wurtzite GaN (P63mc, no. 186), point defect Rh_Ga, net spin 0 μB at charge +2 and 1 μB at charge +1; HISS (remark: such barriers missed their lab check, and real ones can be far lower); Marcus-theory energy barrier to electron capture, initial charge +2 2.04 eV; ΔEb for hole capture, q = +1 (classical, from potential energy curves along the configuration coordinate) 0.05 eV; Marcus barrier height for hole trapping at the defect with charge +1 0.03 eV
diamond cubic Si (Fd-3m), C on Si's site next to interstitial H, net spin 0 μB at charge +1 and 1 μB at charge 0; HSE06 (remark: other motions may carry the capture; such barriers missed their lab check, and real ones can be far lower); Marcus-theory energy barrier to electron capture, initial charge +1 1.78 eV
beta-Si3N4 (P63/m, no. 176), point defect Ir_i, net spin 2 μB at charge +1 and 1 μB at charge 0; DD-r2SCAN (remark: other motions may carry the capture; such barriers missed their lab check, and real ones can be far lower); Marcus-theory energy barrier to electron capture, initial charge +1 0.54 eV
monoclinic HfO2, point defect C_O, on the O site with 3 Hf neighbours at a mean 2.08 Å, net spin 0 μB at charge +6 and 1 μB at charge +5; r²SCAN (remark: it has rearranged away from the named sites; one charge is never the lowest (negative U); an unsure charge correction; other motions may carry the capture; such barriers missed their lab check, and real ones can be far lower); Marcus-theory energy barrier to electron capture, initial charge +6 0.11 eV
alpha-quartz SiO2 (P3221, no. 154), V_O-Hf_Si, net spin 0 μB at charge 0 and 1 μB at charge -1; DD-r2SCAN (remark: the same atoms are lower as another defect; such barriers missed their lab check, and real ones can be far lower); Marcus-theory energy barrier to electron capture, initial charge 0 0.11 eV
bixbyite In2O3 (Ia-3, no. 206), point defect S_O, net spin 0 μB at charge +6 and 1 μB at charge +5; HSE06 (remark: it has rearranged away from the named sites; the same atoms are lower as another defect; a lower electronic state was found; one charge is never the lowest (negative U); an unsure charge correction; one vibration describes it poorly; the host also self-traps holes; from an extrapolated curve; such barriers missed their lab check, and real ones can be far lower); Marcus barrier height for hole trapping at the defect with charge +5 0.15 eV
4H-SiC, point defect Cl_C, on the hexagonal site of C, net spin 1 μB at charge +2 and 0 μB at charge +1; DD-r2SCAN (remark: the spin is unsure; other motions may carry the capture; such barriers missed their lab check, and real ones can be far lower); Marcus-theory energy barrier to electron capture, initial charge +2 0.27 eV
zinc-blende InP, point defect Li_In, net spin 1 μB at charge -1 and 0 μB at charge -2; HISS (remark: from an extrapolated curve; such barriers missed their lab check, and real ones can be far lower); Marcus-theory energy barrier to electron capture, initial charge -1 0.29 eV; ΔEb for hole capture, q = -2 (classical, from potential energy curves along the configuration coordinate) 0.02 eV; Marcus barrier height for hole trapping at the defect with charge -2 0.00 eV
InGaZnO4 (P2/m, no. 10), point defect Mn_Ga, with its cations ordered, net spin 4 μB at charge 0 and 5 μB at charge -1; HSE06 (remark: from an extrapolated curve; such barriers missed their lab check, and real ones can be far lower); Marcus-theory energy barrier to electron capture, initial charge 0 0.29 eV; ΔEb for hole capture, q = -1 (classical, from potential energy curves along the configuration coordinate) 0.44 eV; Marcus barrier height for hole trapping at the defect with charge -1 0.37 eV
HfZrO4 (Pc), Co on Hf's site, net spin 5 μB at charge 0 and 4 μB at charge -1; HISS (remark: the same atoms are lower as another defect; a real capture probably passes through an excited state; the carrier changes its orbital on the way; such barriers missed their lab check, and real ones can be far lower); Marcus-theory energy barrier to electron capture, initial charge 0 2.38 eV
monoclinic Ga2O3, H_i-V_O, on the O site with 3 Ga neighbours at a mean 1.91 Å, net spin 1 μB at charge +2 and 0 μB at charge +1, in a metastable form at charge +2; HSE06 (remark: one charge is never the lowest (negative U); the pair isn't bound at some charges; from an extrapolated curve; such barriers missed their lab check, and real ones can be far lower); Marcus-theory energy barrier to electron capture, initial charge +2 1.66 eV
hexagonal La2O3, point defect Mn_La, net spin 3 μB at charge +1 and 4 μB at charge 0, in a metastable form at charge 0; DD-r2SCAN (remark: one charge is never the lowest (negative U); such barriers missed their lab check, and real ones can be far lower); Marcus-theory energy barrier to electron capture, initial charge +1 0.94 eV
monoclinic ZrO2, point defect Os_Zr, net spin 3 μB at charge +1 and 2 μB at charge 0; DD-r2SCAN (remark: such barriers missed their lab check, and real ones can be far lower); Marcus-theory energy barrier to electron capture, initial charge +1 1.15 eV
α-Al2O3, point defect Co_i, net spin 2 μB at charge +3 and 3 μB at charge +2, in a metastable form at charge +3; DD-r2SCAN (remark: a lower electronic state was found; such barriers missed their lab check, and real ones can be far lower); Marcus barrier height for hole trapping at the defect with charge +2 0.00 eV
GaP (gallium(III) phosphide), Tc atom occupying a Ga lattice site, N↑ − N↓ equivalent to 0 μB at q = 0 and 1 μB at q = -1; HISS (remark: such barriers missed their lab check, and real ones can be far lower); Marcus-theory energy barrier to electron capture, initial charge 0 0.26 eV
zinc-blende Si0.5Ge0.5 (F-43m, no. 216), point defect Pt_Si, an ordered alloy, net spin 1 μB at charge +1 and 2 μB at charge 0; HSE06 (remark: the same atoms are lower as another defect; the spin is unsure; such barriers missed their lab check, and real ones can be far lower); Marcus-theory energy barrier to electron capture, initial charge +1 0.98 eV; Marcus barrier height for hole trapping at the defect with charge 0 0.12 eV
diamond-cubic Ge, point defect Cu_Ge, net spin 1 μB at charge 0 and 2 μB at charge -1; HISS (remark: the spin is unsure; the carrier changes its orbital on the way; such barriers missed their lab check, and real ones can be far lower); Marcus barrier height for hole trapping at the defect with charge -1 0.07 eV